DFT results

PBEsol on HSE06 geometries run on argutite (GeO2), Ag substitutional on Ge (Ag(Ge)), charge 0, spin 1/2, about D2h symmetry, nucleus: Ge with 6 O at 1.82 to 1.92 Å, 3.48 Å from the atom with the most spin, mean of 4 alike (remark: the isotropic part lacks core polarization) finished: ⁷³Ge Fermi contact hyperfine interaction = -4.73 MHz, b(⁷³Ge) (hyperfine tensor with A∥ = a + 2b) = -0.42 MHz
HSE06 run on diamond-cubic Ge (Fd-3m), In on Ge's site next to a vacancy of Ge, at the measured lattice, charge -2, spin 1/2, about C2h symmetry, nucleus: Ge with 4 Ge at 2.45 to 2.49 Å, 4.61 Å from the atom with the most spin, mean of 2 alike (remark: probably depends on the cell's size; sensitive to the k-mesh; the isotropic part lacks core polarization) finished: ⁷³Ge Fermi contact hyperfine interaction = 2.34 MHz, b(⁷³Ge) (hyperfine tensor with A∥ = a + 2b) = 0.18 MHz